Calculations on the (10-10) surface of Sc3V2Si3 (space group P63/mcm) with RPBE (remark: on the Sc side of (10−10), with the saddle 1.38 eV below the gas) yield a RPBE activation energy for N2 dissociation from the gas phase of 0.00 eV.